First-principles data

Q: What does HSEsol give for monoclinic C2H6Cl2SSe in P21?
A: The calculated smallest direct gap is 3.943 eV.